DFT results

r²SCAN+rVV10 run on BiRuO5 (P1) finished: calculated band gap = 0.28 eV